Simulation summary

Mobile electrons in BaAu2SnSe3S (P1, #1) was studied in HSE06 + SOC, where its S at carrier concentration 1e+18 cm⁻³ and T = 300 K equals -386 μV/K, its S at carrier concentration 1e+19 cm⁻³ and T = 300 K equals -203 μV/K, its S at carrier concentration 1e+20 cm⁻³ and T = 300 K equals -89 μV/K and its S at carrier concentration 1e+21 cm⁻³ and T = 300 K equals -53 μV/K.
Mobile electrons in CdPd3O4 (Pm-3n, #223) was studied in r2SCAN + SOC (remark: The undoped crystal's own electrons and holes change the coefficient by 10 μV/K or more up to 10²¹ per cm³ at 300 K, up to 10²¹ at 600 K and up to 10²¹ at 900 K, and the second set's often at heavier doping and lower temperature too. Those values, of which some even have their sign reversed, hang on the overlap, and on giving electrons and holes the same relaxation time. r2SCAN can close a real gap), where its S at carrier concentration 1e+18 cm⁻³ and T = 300 K equals -11 μV/K, its S at carrier concentration 1e+19 cm⁻³ and T = 300 K equals -13 μV/K, its S at carrier concentration 1e+20 cm⁻³ and T = 300 K equals -33 μV/K and its S at carrier concentration 1e+21 cm⁻³ and T = 300 K equals -56 μV/K.
Within HSE06 + SOC, holes in InAl2N3 (Cmc21) is found to have a S at carrier concentration 1e+18 cm⁻³ and T = 300 K of 638 μV/K, a S at carrier concentration 1e+19 cm⁻³ and T = 300 K of 444 μV/K, a S at carrier concentration 1e+20 cm⁻³ and T = 300 K of 274 μV/K and a S at carrier concentration 1e+21 cm⁻³ and T = 300 K of 150 μV/K.
Electrons in zinc-blende BeS (F-43m) was studied in HSE06 + SOC, where its S at carrier concentration 1e+18 cm⁻³ and T = 300 K equals -468 μV/K, its S at carrier concentration 1e+19 cm⁻³ and T = 300 K equals -273 μV/K, its S at carrier concentration 1e+20 cm⁻³ and T = 300 K equals -105 μV/K and its S at carrier concentration 1e+21 cm⁻³ and T = 300 K equals -26 μV/K.
P-type transport in In3AlP4 (P-43m, #215) was studied in HSE06 + SOC, where its S at carrier concentration 1e+18 cm⁻³ and T = 300 K equals 552 μV/K, its S at carrier concentration 1e+19 cm⁻³ and T = 300 K equals 357 μV/K, its S at carrier concentration 1e+20 cm⁻³ and T = 300 K equals 179 μV/K and its S at carrier concentration 1e+21 cm⁻³ and T = 300 K equals 54 μV/K.
Within r2SCAN + SOC, p-type transport in SrCF (C2/m, #12) (remark: The holes are so heavy that they may hop rather than move in bands, which the calculation assumes) is found to have a S at carrier concentration 1e+18 cm⁻³ and T = 300 K of 800 μV/K, a S at carrier concentration 1e+19 cm⁻³ and T = 300 K of 602 μV/K, a S at carrier concentration 1e+20 cm⁻³ and T = 300 K of 404 μV/K and a S at carrier concentration 1e+21 cm⁻³ and T = 300 K of 207 μV/K.
Within HSE06 + SOC, p-type transport in chalcopyrite BeGeP2 is found to have a S at carrier concentration 1e+18 cm⁻³ and T = 300 K of 486 μV/K, a S at carrier concentration 1e+19 cm⁻³ and T = 300 K of 296 μV/K, a S at carrier concentration 1e+20 cm⁻³ and T = 300 K of 140 μV/K and a S at carrier concentration 1e+21 cm⁻³ and T = 300 K of 39 μV/K.
Within HSE06 + SOC, p-type transport in N-niobia (C2/m, #12) (remark: The holes are so heavy that they may hop rather than move in bands, which the calculation assumes) is found to have a S at carrier concentration 1e+18 cm⁻³ and T = 300 K of 720 μV/K, a S at carrier concentration 1e+19 cm⁻³ and T = 300 K of 522 μV/K, a S at carrier concentration 1e+20 cm⁻³ and T = 300 K of 322 μV/K and a S at carrier concentration 1e+21 cm⁻³ and T = 300 K of 111 μV/K.
P-type transport in yttrium aluminum monoclinic (Y4Al2O9) (P21/c, #14) was studied in HSE06 + SOC (remark: The holes are so heavy that they may hop rather than move in bands, which the calculation assumes), where its S at carrier concentration 1e+18 cm⁻³ and T = 300 K equals 773 μV/K, its S at carrier concentration 1e+19 cm⁻³ and T = 300 K equals 575 μV/K, its S at carrier concentration 1e+20 cm⁻³ and T = 300 K equals 376 μV/K and its S at carrier concentration 1e+21 cm⁻³ and T = 300 K equals 180 μV/K.
P-type transport in BaSr2Sb2 (P-3m1, #164) was studied in HSE06 + SOC, where its S at carrier concentration 1e+18 cm⁻³ and T = 300 K equals 488 μV/K, its S at carrier concentration 1e+19 cm⁻³ and T = 300 K equals 293 μV/K, its S at carrier concentration 1e+20 cm⁻³ and T = 300 K equals 125 μV/K and its S at carrier concentration 1e+21 cm⁻³ and T = 300 K equals 68 μV/K.
P-type transport in Hf2TiPd4As4 (Pm, #6) was studied in r2SCAN + SOC (remark: The undoped crystal's own electrons and holes change the coefficient by 10 μV/K or more up to 10²⁰ per cm³ at 300 K, up to 10²¹ at 600 K and up to 10²¹ at 900 K, and the second set's often at heavier doping and lower temperature too. Those values hang on the overlap, and on giving electrons and holes the same relaxation time. r2SCAN can close a real gap. HSE06 gives these bands no gap), where its S at carrier concentration 1e+18 cm⁻³ and T = 300 K equals 4 μV/K, its S at carrier concentration 1e+19 cm⁻³ and T = 300 K equals 6 μV/K, its S at carrier concentration 1e+20 cm⁻³ and T = 300 K equals 23 μV/K and its S at carrier concentration 1e+21 cm⁻³ and T = 300 K equals 34 μV/K.
Within r2SCAN + SOC, mobile electrons in lithium strontium aluminum fluoride (LiSrAlF6) (P-31c, #163) is found to have a S at carrier concentration 1e+18 cm⁻³ and T = 300 K of -422 μV/K, a S at carrier concentration 1e+19 cm⁻³ and T = 300 K of -229 μV/K and a S at carrier concentration 1e+20 cm⁻³ and T = 300 K of -77 μV/K.
Mobile electrons in BaCaCr2O8 (P-3m1, #164) was studied in HSE06 + SOC, where its S at carrier concentration 1e+18 cm⁻³ and T = 300 K equals -763 μV/K, its S at carrier concentration 1e+19 cm⁻³ and T = 300 K equals -564 μV/K, its S at carrier concentration 1e+20 cm⁻³ and T = 300 K equals -367 μV/K and its S at carrier concentration 1e+21 cm⁻³ and T = 300 K equals -174 μV/K.
Within r2SCAN + SOC, mobile electrons in Be2TeSe (P-4m2, #115) is found to have a S at carrier concentration 1e+18 cm⁻³ and T = 300 K of -363 μV/K, a S at carrier concentration 1e+19 cm⁻³ and T = 300 K of -178 μV/K and a S at carrier concentration 1e+20 cm⁻³ and T = 300 K of -67 μV/K.
Mobile electrons in ZnSnP14 (Pnma, #62) was studied in r2SCAN + SOC, where its S at carrier concentration 1e+18 cm⁻³ and T = 300 K equals -623 μV/K, its S at carrier concentration 1e+19 cm⁻³ and T = 300 K equals -425 μV/K, its S at carrier concentration 1e+20 cm⁻³ and T = 300 K equals -228 μV/K and its S at carrier concentration 1e+21 cm⁻³ and T = 300 K equals -59 μV/K.
Within HSE06 + SOC, p-type transport in thortveitite-type scandium digermanate (remark: The holes are so heavy that they may hop rather than move in bands, which the calculation assumes) is found to have a S at carrier concentration 1e+18 cm⁻³ and T = 300 K of 782 μV/K, a S at carrier concentration 1e+19 cm⁻³ and T = 300 K of 584 μV/K, a S at carrier concentration 1e+20 cm⁻³ and T = 300 K of 386 μV/K and a S at carrier concentration 1e+21 cm⁻³ and T = 300 K of 194 μV/K.
Within HSE06 + SOC, mobile electrons in zinc rhodate (ZnRh2O4) (Fd-3m, #227) is found to have a S at carrier concentration 1e+18 cm⁻³ and T = 300 K of -577 μV/K, a S at carrier concentration 1e+19 cm⁻³ and T = 300 K of -380 μV/K, a S at carrier concentration 1e+20 cm⁻³ and T = 300 K of -191 μV/K and a S at carrier concentration 1e+21 cm⁻³ and T = 300 K of -59 μV/K.
Mobile electrons in SrCaO2 (R-3m, #166) was studied in HSE06 + SOC, where its S at carrier concentration 1e+18 cm⁻³ and T = 300 K equals -520 μV/K, its S at carrier concentration 1e+19 cm⁻³ and T = 300 K equals -323 μV/K, its S at carrier concentration 1e+20 cm⁻³ and T = 300 K equals -143 μV/K and its S at carrier concentration 1e+21 cm⁻³ and T = 300 K equals -37 μV/K.
P-type transport in Ag2SiS3 (Cc, #9) was studied in r2SCAN + SOC, where its S at carrier concentration 1e+18 cm⁻³ and T = 300 K equals 704 μV/K, its S at carrier concentration 1e+19 cm⁻³ and T = 300 K equals 506 μV/K, its S at carrier concentration 1e+20 cm⁻³ and T = 300 K equals 312 μV/K and its S at carrier concentration 1e+21 cm⁻³ and T = 300 K equals 136 μV/K.
Mobile electrons in HgCdTe2 (Pmn21, #31) was studied in HSE06 + SOC, where its S at carrier concentration 1e+18 cm⁻³ and T = 300 K equals -130 μV/K and its S at carrier concentration 1e+19 cm⁻³ and T = 300 K equals -42 μV/K.
Electrons in AuSiAs (C2) was studied in HSE06 + SOC, where its S at carrier concentration 1e+18 cm⁻³ and T = 300 K equals -478 μV/K, its S at carrier concentration 1e+19 cm⁻³ and T = 300 K equals -294 μV/K, its S at carrier concentration 1e+20 cm⁻³ and T = 300 K equals -146 μV/K and its S at carrier concentration 1e+21 cm⁻³ and T = 300 K equals -44 μV/K.
Within HSE06 + SOC, mobile electrons in Ba3Nb6Si4O26 (P-62m, #189) is found to have a S at carrier concentration 1e+18 cm⁻³ and T = 300 K of -630 μV/K, a S at carrier concentration 1e+19 cm⁻³ and T = 300 K of -431 μV/K, a S at carrier concentration 1e+20 cm⁻³ and T = 300 K of -233 μV/K and a S at carrier concentration 1e+21 cm⁻³ and T = 300 K of -32 μV/K.
P-type transport in SnSi2O6 (C2/c, #15) was studied in r2SCAN + SOC, where its S at carrier concentration 1e+18 cm⁻³ and T = 300 K equals 746 μV/K, its S at carrier concentration 1e+19 cm⁻³ and T = 300 K equals 548 μV/K, its S at carrier concentration 1e+20 cm⁻³ and T = 300 K equals 350 μV/K and its S at carrier concentration 1e+21 cm⁻³ and T = 300 K equals 159 μV/K.
Within r2SCAN + SOC, p-type transport in SrHf(BO3)2 (R-3, #148) is found to have a S at carrier concentration 1e+18 cm⁻³ and T = 300 K of 686 μV/K, a S at carrier concentration 1e+19 cm⁻³ and T = 300 K of 488 μV/K, a S at carrier concentration 1e+20 cm⁻³ and T = 300 K of 294 μV/K and a S at carrier concentration 1e+21 cm⁻³ and T = 300 K of 126 μV/K.
P-type transport in Sr3Ga2N4 (C2/c, #15) was studied in HSE06 + SOC, where its S at carrier concentration 1e+18 cm⁻³ and T = 300 K equals 518 μV/K, its S at carrier concentration 1e+19 cm⁻³ and T = 300 K equals 322 μV/K, its S at carrier concentration 1e+20 cm⁻³ and T = 300 K equals 149 μV/K and its S at carrier concentration 1e+21 cm⁻³ and T = 300 K equals 44 μV/K.
Holes in elpasolite Rb2KGaF6 (Fm-3m) was studied in r2SCAN + SOC (remark: The holes are so heavy that they may hop rather than move in bands, which the calculation assumes), where its S at carrier concentration 1e+18 cm⁻³ and T = 300 K equals 854 μV/K, its S at carrier concentration 1e+19 cm⁻³ and T = 300 K equals 655 μV/K, its S at carrier concentration 1e+20 cm⁻³ and T = 300 K equals 457 μV/K and its S at carrier concentration 1e+21 cm⁻³ and T = 300 K equals 258 μV/K.
Within r2SCAN + SOC, p-type transport in Sr3P14 (P21/c, #14) is found to have a S at carrier concentration 1e+18 cm⁻³ and T = 300 K of 684 μV/K, a S at carrier concentration 1e+19 cm⁻³ and T = 300 K of 486 μV/K, a S at carrier concentration 1e+20 cm⁻³ and T = 300 K of 291 μV/K and a S at carrier concentration 1e+21 cm⁻³ and T = 300 K of 113 μV/K.
Within r2SCAN + SOC, holes in Ca3BN3 (P4/mmm) (remark: The undoped crystal's own electrons and holes change the coefficient by 10 μV/K or more up to 10¹⁸ per cm³ at 900 K, and the second set's often at heavier doping and lower temperature too. Those values hang on the gap, and on giving electrons and holes the same relaxation time. r2SCAN usually makes a gap too narrow. HSE06 gives these bands a gap of 1.32 eV) is found to have a S at carrier concentration 1e+18 cm⁻³ and T = 300 K of 599 μV/K, a S at carrier concentration 1e+19 cm⁻³ and T = 300 K of 401 μV/K, a S at carrier concentration 1e+20 cm⁻³ and T = 300 K of 206 μV/K and a S at carrier concentration 1e+21 cm⁻³ and T = 300 K of 42 μV/K.
Within r2SCAN + SOC, p-type transport in zeta-vanadia (remark: The holes are so heavy that they may hop rather than move in bands, which the calculation assumes) is found to have a S at carrier concentration 1e+18 cm⁻³ and T = 300 K of 722 μV/K, a S at carrier concentration 1e+19 cm⁻³ and T = 300 K of 523 μV/K, a S at carrier concentration 1e+20 cm⁻³ and T = 300 K of 324 μV/K and a S at carrier concentration 1e+21 cm⁻³ and T = 300 K of 115 μV/K.
Within r2SCAN + SOC, p-type transport in lithium bitartrate (C4H5LiO6) (P21, #4) (remark: The holes are so heavy that they may hop rather than move in bands, which the calculation assumes) is found to have a S at carrier concentration 1e+18 cm⁻³ and T = 300 K of 802 μV/K, a S at carrier concentration 1e+19 cm⁻³ and T = 300 K of 603 μV/K, a S at carrier concentration 1e+20 cm⁻³ and T = 300 K of 405 μV/K and a S at carrier concentration 1e+21 cm⁻³ and T = 300 K of 207 μV/K.
Within HSE06 + SOC, p-type transport in AgBiCr2O8 (I-4, #82) (remark: The holes are so heavy that they may hop rather than move in bands, which the calculation assumes) is found to have a S at carrier concentration 1e+18 cm⁻³ and T = 300 K of 754 μV/K, a S at carrier concentration 1e+19 cm⁻³ and T = 300 K of 556 μV/K, a S at carrier concentration 1e+20 cm⁻³ and T = 300 K of 358 μV/K and a S at carrier concentration 1e+21 cm⁻³ and T = 300 K of 167 μV/K.
P-type transport in MgCd3O4 (P-43m, #215) was studied in HSE06 + SOC, where its S at carrier concentration 1e+18 cm⁻³ and T = 300 K equals 801 μV/K, its S at carrier concentration 1e+19 cm⁻³ and T = 300 K equals 603 μV/K, its S at carrier concentration 1e+20 cm⁻³ and T = 300 K equals 405 μV/K and its S at carrier concentration 1e+21 cm⁻³ and T = 300 K equals 211 μV/K.